First-principles data

Formula	Space group	System	Method	Result
Bi12TiO20	I23	-	HSE06	computed smallest valence-to-conduction band gap at the same k-point 4.032 eV
LiBSe2	I-42d	-	HSE06	computed smallest valence-to-conduction band gap at the same k-point 2.842 eV; hole eff. mass (directional harmonic avg.) 0.373 m_0
Cd₃Be₂SSe₄	I4̄m2	(001)-plane biaxial strain: +3%, cell clamped out of plane	OFR2	computed smallest valence-to-conduction band gap at the same k-point 1.108 eV
GaIn₄B₂P₇	Imm2	(010)-plane biaxial strain: +3%, cell clamped out of plane	HSE12	computed smallest valence-to-conduction band gap at the same k-point 1.391 eV; optical transition energy (median) 5.065 eV